Simulation summary

formula	system	method	remark	result
tetragonal (P42/nmc) ZrO2 with Ba on 3.12% of the cation sites and compensating vacancies on 1.56% of the O sites	clamped to the polar phase's (001) plane at 0% biaxial strain, in its own lowest orientation, one quasi-random Zr31BaO63 cell	r2SCAN+rVV10	-	average Bader charge of Ba 1.53 e; average Bader charge of Zr 2.69 e; average Bader charge of O -1.35 e
Pca2₁ Hf0.5Zr0.5O2 with 3.12% Ba on cation sites, compensated by vacancies on 1.56% of O sites	(001) film, in-plane biaxial strain +3%, a single quasi-random Zr16Hf15BaO63 configuration	r2SCAN+rVV10	-	average Bader charge of Ba 1.54 e; average Bader charge of Hf 2.73 e; average Bader charge of Zr 2.69 e; average Bader charge of O -1.36 e
P21/c monoclinic phase of HfO2 with Ba dopants at 3.12% of cation sites and charge-neutralizing O vacancies at 1.56% of sites	epitaxially strained to the (111) plane of the polar phase at 0% biaxial strain, in its own lowest-energy orientation, single Hf31BaO63 SQS	r2SCAN+rVV10	the monoclinic phase is strongly distorted	average Bader charge of Ba 1.54 e; average Bader charge of Hf 2.73 e; average Bader charge of O -1.36 e
Pca2₁ ZrO2 with 3.12% Ba on cation sites, compensated by vacancies on 1.56% of O sites	zero pressure, one Zr31BaO63 SQS	r2SCAN+rVV10	-	average Bader charge of Ba 1.53 e; average Bader charge of Zr 2.68 e; average Bader charge of O -1.34 e
monoclinic (P21/c) ZrO2 with Ba on 6.25% of the cation sites and compensating vacancies on 3.12% of the O sites	clamped to the polar phase's (111) plane at +2% biaxial strain, in its own lowest orientation, one quasi-random Zr30Ba2O62 cell	r2SCAN+rVV10	-	average Bader charge of Ba 1.54 e; average Bader charge of Zr 2.67 e; average Bader charge of O -1.34 e
Pca2₁ HfO2 with 3.12% Ba on cation sites, compensated by vacancies on 1.56% of O sites	zero pressure, one Hf31BaO63 SQS	r2SCAN+rVV10	-	average Bader charge of Ba 1.53 e; average Bader charge of Hf 2.73 e; average Bader charge of O -1.37 e
P21/c monoclinic phase of HfO2 with Ba dopants at 6.25% of cation sites and charge-neutralizing O vacancies at 3.12% of sites	epitaxially strained to the (001) plane of the polar phase at +2% biaxial strain, in its own lowest-energy orientation, single Hf30Ba2O62 SQS	r2SCAN+rVV10	the monoclinic phase is strongly distorted	average Bader charge of Ba 1.54 e; average Bader charge of Hf 2.71 e; average Bader charge of O -1.36 e
(Ba, W)-codoped t-ZrO2 (P42/nmc) with dopants on 6.25% and 6.25% of cation sites, respectively	zero pressure, one Zr28Ba2W2O64 SQS	r2SCAN+rVV10	the tetragonal cell is distorted, and is tetragonal only on average	average Bader charge of Ba 1.55 e; average Bader charge of Zr 2.69 e; average Bader charge of W 3.09 e; average Bader charge of O -1.32 e
tetragonal (P42/nmc) Hf0.5Zr0.5O2 with Ba on 6.25% of the cation sites and compensating vacancies on 3.12% of the O sites	clamped to the polar phase's (001) plane at -2% biaxial strain, in its own lowest orientation, one quasi-random Hf15Zr15Ba2O62 cell	r2SCAN+rVV10	the tetragonal cell is distorted, and is tetragonal only on average	average Bader charge of Ba 1.54 e; average Bader charge of Hf 2.72 e; average Bader charge of Zr 2.68 e; average Bader charge of O -1.36 e